DFT results

Compound, Space group, Theory, N(E) within ~0.4 eV of E_F [states/eV per atom]
Zr₆CuGa₂, P31m, optPBE-vdW, 1.167